Simulation summary

| Crystal | Symmetry | Case | Method | Remark | Defect formation energy [eV] |
|---|---|---|---|---|---|
| ordered In0.25Ga0.75P0.5As0.5 | Pmm2 | neutral V_{P} (next to 2 Ga and 2 In), supercell size: 32 atoms, reference: pure elements | HSE | doubtful: it includes the strain energy of another functional's geometry | 3.1 |
| Ca2MgAu4Ga3 | P-4m2 | neutral Au vacancy (site 3 of 3), 30-atom cell, from the pure elements | PET-OMat-S (machine-learned potential) | - | 1.7 |
| Ba5Sr4Ca4 | P-1 | neutral Ca vacancy (site 1 of 2), 26-atom cell, from the pure elements | r²SCAN | - | 0.8 |
| Al3AgSc3Ge2 | P31m | neutral V_{Al}, supercell size: 27 atoms, reference: pure elements | r2SCAN+SOC | - | 0.8 |
| Al6Ga2N7P | P3m1 | neutral V_{N} (site 6 of 7), supercell size: 48 atoms, reference: pure elements | SG4 | doubtful: it includes the strain energy of another functional's geometry | 4.9 |
| Al3Pu | Pm-3m | neutral V_{Pu}, 32-atom simulation cell, Pu-rich chemical potentials | PET-OMat-S (machine-learned potential) | not the ground state | 2.5 |
| BiAl2Pd9 | P4/mmm | neutral Pd_{Al}, supercell size: 48 atoms, reference: pure elements | r2SCAN+D3(BJ)-ATM+SOC | doubtful: it includes the strain energy of another functional's geometry | 2.5 |
| GaInScN3 | C2 | neutral O_{i}, supercell size: 36 atoms, reference: pure elements | r2SCAN+D3(BJ)-ATM | - | 0.1 |
| IrNi2CuAl4 | Pmm2 | neutral Ni vacancy (site 2 of 4), 32-atom cell, from the pure elements | BEEF-vdW | doubtful: it includes the strain energy of another functional's geometry | 1.1 |
| Sn3InSe4 | P4/mmm | neutral V_{Se} (next to 4 In and 2 Sn), supercell size: 32 atoms, reference: pure elements | PET-OMat-S (machine-learned potential) | - | 1.2 |
| In3Ir | Cmcm | neutral V_{In} (12-fold site), 24-atom simulation cell, In-rich chemical potentials | HSE | doubtful: it includes the strain energy of another functional's geometry | 1.3 |
| HfSn2Se6 | P-3m1 | neutral Se-on-Sn antisite, 36-atom cell, from the pure elements | GGA-PBEsol | doubtful: it includes the strain energy of another functional's geometry | 1.2 |
| Mo2Ir3Rh3 | P-6m2 | neutral Mo vacancy (site 2 of 2), 24-atom cell, from the pure elements | GGA-PBEsol | - | 2.8 |
| LaRh6Si3Sb | P-6m2 | neutral Si vacancy, 33-atom cell, from the pure elements | HSE | doubtful: it includes the strain energy of another functional's geometry | 3.6 |
| gallium(III) selenide (Ga2Se3) | C2/m | neutral V_{Se} (site 1 of 3), 30-atom simulation cell, Ga-rich chemical potentials | SOGGA11 | doubtful: it includes the strain energy of another functional's geometry | 1.0 |
| Sr3Pt4Al4 | I-42m | neutral Pt-on-Al antisite, 33-atom cell, from the pure elements | GGA-PBEsol | - | 0.5 |